r²SCAN+rVV10 predicts that Cd₃In₂Se₆ [P3̄m1] has an energy of formation of -0.61 eV/atom.

PBEsol gives BaRu2Ge2 [I4/mmm] an energy of formation of -0.45 eV/atom.